Calculated properties

| Crystal | Symmetry | System | Functional | Remark | Substitution energy E_sub [eV] |
|---|---|---|---|---|---|
| cubic Lu3Au3Sb4 | No. 220 | arsenic dopant on an antimony site (As(Sb)), substitution level 1/16 | r2SCAN | - | 0.00 |
| chalcopyrite CdSnP2 | I-42d | As substituting for Sn, 1 in 8 | PBEsol | - | 1.27 |
| monoclinic In2Ga2Al3As7 | No. 8 | magnesium dopant on an aluminum site (Mg(Al)) (site 3 of 3), substitution level 1/9 | SevenNet-l3i5 (machine-learned potential) | - | -0.13 |
| cubic MnNi7 | No. 225 | titanium dopant on a manganese site (Ti(Mn)), substitution level 1/4 | optPBE-vdW | doubtful: it includes the strain energy of another functional's geometry | -1.15 |
| trigonal MgLaIr2Ge2 | No. 164 | barium dopant on a lanthanum site (Ba(La)), substitution level 1/6 | PBEsol | doubtful | 1.21 |
| tetragonal SrLaNiO4 | No. 107 | cobalt dopant on a nickel site (Co(Ni)), substitution level 1/5 | PBEsol | doubtful | -0.24 |
| monoclinic Cu2SnS3 (dicopper tin trisulfide) | No. 9 | lead dopant on a copper site (Pb(Cu)) (site 2 of 2), substitution level 1/12 | LDA | doubtful: it includes the strain energy of another functional's geometry | 1.63 |
| hexagonal LaPt3Al2 | No. 191 | tin dopant on an aluminum site (Sn(Al)), substitution level 1/12 | BEEF-vdW | doubtful: it includes the strain energy of another functional's geometry | 1.43 |